{"formula": "BaCd2AuZn", "sg": "I4mm", "case": "on the lattice of BaMg2AuZn", "xc": "HISS", "average DOS within approximately ±0.2 eV of the Fermi level [states/eV per atom]": 0.510}
{"formula": "BaSrPdAl", "sg": "R3m, no. 160", "xc": "DFT (r2SCAN)", "average DOS within approximately ±0.2 eV of the Fermi level [states/eV per atom]": 0.952, "average band velocity magnitude at E_F [10⁵ m/s]": 3.185, "Drude ħω_p (rms average over x, y and z) [eV]": 3.201, "intraband plasma energy for polarisation parallel to the basal plane [eV]": 3.676, "c-axis Drude plasma frequency [eV]": 1.925, "ρ × λ (directional average) [10⁻¹⁶ Ω m²]": 19.55}
{"formula": "TiPt5", "sg": "Cmmm, no. 65", "xc": "hybrid DFT (HSE06)", "average DOS within approximately ±0.2 eV of the Fermi level [states/eV per atom]": 0.572}
{"formula": "ordered Ba0.75Sr0.25", "sg": "I4/mmm, no. 139", "xc": "DFT (LDA)", "average DOS within approximately ±0.2 eV of the Fermi level [states/eV per atom]": 1.579, "average band velocity magnitude at E_F [10⁵ m/s]": 2.725}
{"formula": "MnAg2", "sg": "P4/nmm, no. 129", "xc": "DFT (r2SCAN)", "remark": "not the ground state", "average DOS within approximately ±0.2 eV of the Fermi level [states/eV per atom]": 0.513, "shear modulus (VRH average) [GPa]": 33.92, "Young's modulus E in the Hill approximation [GPa]": 87.45, "elastic modulus C11 [GPa]": 151.7, "elastic modulus C12 [GPa]": 26.79, "elastic modulus C13 [GPa]": 51.57}
{"formula": "TaSi2", "sg": "Cmcm, no. 63", "case": "at the lattice parameters of ZrSi2", "xc": "DFT (LDA)", "average DOS within approximately ±0.2 eV of the Fermi level [states/eV per atom]": 0.454}
{"formula": "ordered Ta0.5Nb0.5MoC", "sg": "P3m1, no. 156", "xc": "HSEsol", "average DOS within approximately ±0.2 eV of the Fermi level [states/eV per atom]": 0.316}
{"formula": "ScAu4In", "sg": "Cmmm", "xc": "hybrid DFT (HSE06)", "average DOS within approximately ±0.2 eV of the Fermi level [states/eV per atom]": 0.264}
{"formula": "Fe3GaAl2", "sg": "P4/mmm", "case": "-1.2% biaxial strain in the (001) plane", "xc": "hybrid DFT (HSE06)", "average DOS within approximately ±0.2 eV of the Fermi level [states/eV per atom]": 0.295, "spin polarization P close to the Fermi level [%]": -45.39, "max. atomic spin moment m_s [μB]": 2.745, "E_strain [meV per atom]": 53.62, "average of the two in-plane principal stresses (tension taken as positive) [GPa]": -12.83}
{"formula": "SnAgIn", "sg": "P4/nmm, no. 129", "xc": "hybrid DFT (HSE06)", "average DOS within approximately ±0.2 eV of the Fermi level [states/eV per atom]": 0.339}
{"formula": "ordered Ba0.5Ca0.5Y2", "sg": "P4/mmm, no. 123", "xc": "HSEsol", "average DOS within approximately ±0.2 eV of the Fermi level [states/eV per atom]": 1.562}
{"formula": "Mn3HgS2Se2", "sg": "R3m, no. 160", "xc": "optB86b-vdW", "remark": "not the ground state", "average DOS within approximately ±0.2 eV of the Fermi level [states/eV per atom]": 0.285, "spin polarization P close to the Fermi level [%]": -73.53, "max. atomic spin moment m_s [μB]": 4.338}